Calculated properties

We ran optB88-vdW//rev-vdW-DF2 on MoCp(CO)2(NO) adsorbed on Mo(321) precovered with 10.8 H per nm² (1.67 nm² cell) (remark: the same calculation in rev-vdW-DF2 missed its lab check on clean surfaces; an adsorbed state may be short-lived) and found that its chemisorption or physisorption energy (negative if bound) is -4.40 eV.

When the reaction Rh(EtCp)(cod)* + H* → Rh(cod)* + EtCpH* on Rh(211) (EtCpH: 1-ethylcyclopentadiene, cod: 1,5-cyclooctadiene) is calculated with r²SCAN+rVV10//rev-vdW-DF2 (remark: the same calculation in rev-vdW-DF2 missed its lab check; an adsorbate's ring lies on the surface, and has nearly left its metal; the saddle is only one stage's, and another may be higher; a lower path, on which other bonds change too, may exist; the barrier may be far too high, as the path may not begin at the reactant's lowest pose; DFT didn't follow the whole path; the slab's lower magnetic state isn't used), the barrier height from the separately adsorbed reactants is 1.16 eV.